{"formula": "AgZr2Au3", "sg": "P4/mmm", "xc": "r²SCAN", "remark": "doubtful", "Drude ħω_p (c-axis component) [eV]": 4.708}
{"formula": "Cu2PtIn", "sg": "I4/mmm", "xc": "PBEsol", "remark": "doubtful", "Drude ħω_p (c-axis component) [eV]": 7.997}
{"formula": "BaAgGa3", "sg": "I4mm", "xc": "r²SCAN", "remark": "doubtful", "Drude ħω_p (c-axis component) [eV]": 4.446}
{"formula": "HfAgSn", "sg": "P63mc", "xc": "PBEsol", "remark": "doubtful", "Drude ħω_p (c-axis component) [eV]": 4.577}
{"formula": "ZrNbSe4", "sg": "I-4m2", "case": "-1.5% [001] uniaxial strain", "xc": "PBEsol", "remark": "doubtful", "Drude ħω_p (c-axis component) [eV]": 2.529}
{"formula": "Pt3Zn", "sg": "I4/mmm", "xc": "PBEsol", "remark": "doubtful", "Drude ħω_p (c-axis component) [eV]": 4.287}
{"formula": "YScCu", "sg": "I4mm", "case": "in the YScAg lattice", "xc": "r²SCAN", "remark": "doubtful: two programs disagree under PBEsol", "Drude ħω_p (c-axis component) [eV]": 2.500, "resistivity–mean free path product in the basal plane [10⁻¹⁶ Ω m²]": 18.98, "ρλ product along [001] [10⁻¹⁶ Ω m²]": 22.01}
{"formula": "Ba2Zn3", "sg": "P-3m1", "xc": "r²SCAN", "remark": "doubtful", "Drude ħω_p (c-axis component) [eV]": 2.509, "ρλ product along [001] [10⁻¹⁶ Ω m²]": 28.03}